| Crystal | Symmetry | System | Functional | ⟨d_NN⟩ [angstrom] | Mean bond length between the Pt site and its 7 nearest neighbours [angstrom] |
|---|---|---|---|---|---|
| platinum boride (PtB) | Cmcm | constrained to the NiB lattice | r²SCAN | 1.918 | 2.154 |